{"compound": "cubic Co2CrGa", "space_group": "Fm-3m", "system": "double counting: fixed, kelvin: 600", "method": "PBEsol+DMFT at 600 K with a fixed double counting", "spectral weight on magnetic ions normalised to the total at the poorer edge of the DMFT energy gap, assigned 0 if there is no gap or a broad band sets it [%]": 0.00}
{"compound": "tetragonal P2RhW3", "space_group": "I-4m2", "system": "non-spin-polarized", "method": "r2SCAN+rVV10", "crystal density [g/cm3]": 13.62, "E_coh [eV atom⁻¹]": 6.74, "DOS(E_F) [per eV per atom]": 0.318}
{"compound": "triclinic AgAuCF6", "space_group": "P-1", "method": "r2SCAN+rVV10", "enthalpy of formation [eV atom⁻¹]": -1.41}
{"compound": "orthorhombic BaSi3Zn", "space_group": "Pnma", "method": "r2SCAN+rVV10", "shear modulus μ [GPa]": 46, "E [GPa]": 112}